freestanding Hf0.5Zr0.5O2 membrane with (110) faces and 10 cation layers, derived from the polar oIII polymorph (Pca2_1), c-axis polarization, alternating hafnium and zirconium planes, uncovered surfaces
functional: LDA on r²SCAN+rVV10 geometries
remark: not checked against measurements
surface energy (mean of both faces): 1.79 J/m²
energy relative to the bulk monoclinic (P21/c) phase: 454.4 meV per cation
energy of the crystal that it was cut from relative to the bulk monoclinic (P21/c) phase: 43.9 meV per cation
magnitude of the difference between its faces' vacuum levels: 0.01 eV

freestanding ZrO2 membrane with (111) faces and 10 cation layers, derived from the polar oIII polymorph (Pca2_1), polar c axis, OH⁻ groups added to the positive face and H⁺ ions to the negative face, 1 of each per 46 Å² surface cell
functional: LDA on r²SCAN+rVV10 geometries
remark: not checked against measurements
surface energy (mean of both faces, relative to the crystal and free H2O at 0 K): 1.09 J/m²
energy relative to the bulk monoclinic (P21/c) phase and free H2O at 0 K: 196.5 meV per cation
energy of the crystal that it was cut from relative to the bulk monoclinic (P21/c) phase: 40.1 meV per cation
energy change from the bare film (per pair of charges put on the faces, taking up H2O, negative if favorable): -3.414 eV

free-standing (001) slab of tetragonal (P42/nmc) HfO2 with 6 cation layers, indexed using lattice parameters 3.6, 3.6 and 5.2 Å, applied biaxial strain of -3%, nothing adsorbed
functional: LDA on r²SCAN+rVV10 geometries
remark: not checked against measurements
surface energy (mean of both faces, relative to the equally strained crystal): 1.69 J/m²
energy relative to the bulk monoclinic (P21/c) phase without strain: 597.6 meV per cation
energy of the equally strained crystal that it was cut from relative to the bulk monoclinic (P21/c) phase without strain: 178.2 meV per cation
magnitude of the difference between its faces' vacuum levels: 0.00 eV

free-standing (100)-cut slab of Pbca TiO2 (brookite) containing 6 layers of metal atoms, indices based on a 9.2 × 5.4 × 5.1 Å unit cell, bare surfaces
functional: HSE06 on r²SCAN+rVV10 geometries
remark: not checked against measurements
surface energy (mean of both faces): 0.98 J/m²
magnitude of the difference between its faces' vacuum levels: 0.00 eV